Simulation summary

Within HISS, the (001) surface of Ni5GeAs2 in Immm (11.2 Å film) is found to have a work function of 5.39 eV. Within HSE06 hybrid DFT, the (10-11) surface of HgAs2 in P-3m1 (11.1 Å film) (remark: doubtful) is found to have a work function of 4.61 eV. a (100)-oriented AuZr<sub>2</sub>C surface in #63 (4.9 Å slab) was studied in HSE06 hybrid DFT, where its work function equals 3.50 eV. Within DFT-LDA, the (001) surface of AgSn2Bi in Cmcm (8.5 Å film) (remark: doubtful) is found to have a work function of 4.48 eV. Within DFT (PBEsol), a (100)-oriented GaAg<sub>3</sub>Pd<sub>4</sub> surface in #139 (6.2 Å slab) is found to have a work function of 4.91 eV. Within DFT (PBEsol), the (100) surface of AgSn5Sb4 in I4/mmm (9.0 Å film) is found to have a work function of 4.42 eV. The (110) surface of CrPt5 in P4/mmm (5.7 Å film) was studied in MS1 (remark: doubtful), where its work function equals 5.46 eV. Within HISS, the (100) surface of ScPd4Au3 in I4/mmm (8.2 Å film) is found to have a work function of 4.71 eV. Within HSE06 hybrid DFT, a (001)-oriented NbTa<sub>4</sub>C<sub>5</sub> surface in #87 (8.9 Å slab) is found to have a work function of 3.42 eV. a (010)-oriented Ti<sub>2</sub>HfSe surface in #63 (14.6 Å slab) was studied in rev-vdW-DF2, where its work function equals 3.81 eV. Within HSE06 hybrid DFT, a (110)-oriented SnRu<sub>5</sub>Ti<sub>4</sub> surface in #123 (8.7 Å slab) is found to have a work function of 4.50 eV. Within r2SCAN+rVV10, a (010)-oriented NiPdCo<sub>3</sub> surface in #63 (11.2 Å slab) is found to have a work function of 4.48 eV. a (010)-oriented Ni<sub>5</sub>Pt<sub>6</sub>Co surface in #65 (11.4 Å slab) was studied in r2SCAN meta-GGA, where its work function equals 5.21 eV. Within OFR2, a (001) film of AgHf (thickness of about 13 Å, with substitution of the outermost Hf by Zr) is found to have a work function of 4.08 eV. a (100)-oriented GaCuPt<sub>4</sub> surface in #12 (16.5 Å slab) was studied in vdW-DF2, where its work function equals 5.51 eV. a (001)-oriented NiEuSi<sub>2</sub> surface in #63 (6.0 Å slab) was studied in DFT (PBEsol) (remark: not the ground state), where its work function equals 3.93 eV.